DFT results

Q: What does DFT-PBE give for SrSn₂As₂ [R3̄m] (wavelength: 633, thickness: 10)?
A: The reflectance at 633 nm is 48 %, the plasmonic quality −ε1/ε2 at 633 nm is 0.00, the lightness L* is 77, the redness a* is -2, the yellowness b* is -7 and the chroma C* is 7.